Computed values

Task: estimate the transition-state theory on RPBE//r2SCAN+rVV10 result for the reaction O-GeMe3* + H → O-GeMe2* + CH4 (ligand's removal by a hydrogen atom; following O-H* + GeMe4 → O-GeMe3* + CH4; the grafted Ge is bonded to one O of the surface) on α-cristobalite SiO₂(101) surface with 4.9 single silanol groups/nm² (1.63 nm² cell) (remark: not checked against measurements).
Answer: log10 of the pseudo-first-order rate constant (s⁻¹) for reaction of a free site with the gas at 1 Torr and 100 °C -3.6, log10 of the pseudo-first-order rate constant (s⁻¹) for reaction of a free site with the gas at 1 Torr and 200 °C -1.8, log10 of the pseudo-first-order rate constant (s⁻¹) for reaction of a free site with the gas at 1 Torr and 300 °C -0.6 and log10 of the pseudo-first-order rate constant (s⁻¹) for reaction of a free site with the gas at 1 Torr and 400 °C 0.2

Task: estimate the transition-state theory on r2SCAN+rVV10 result for the etch step (*Si)3Si(OCH3) + H2O(g) → (*Si)2Si(OCH3)(OH) + *SiH (H2O breaking the Si-Si back bond) on Si(111) surface with each topmost Si atom bonded to one H atom (1.15 nm² cell) (remark: this method missed its lab check on barriers).
Answer: log₁₀[r(1 Torr, 25 °C)/s⁻¹] for reaction from the gas phase (r per free site) -23.3, log₁₀[r(1 Torr, 250 °C)/s⁻¹] for reaction from the gas phase (r per free site) -12.3, log₁₀[r(1 Torr, 600 °C)/s⁻¹] for reaction from the gas phase (r per free site) -6.2, common logarithm of the rate coefficient in s⁻¹ for crossing the barrier from the adsorbed state at 25 °C -18.3 and common logarithm of the rate coefficient in s⁻¹ for crossing the barrier from the adsorbed state at 250 °C -5.7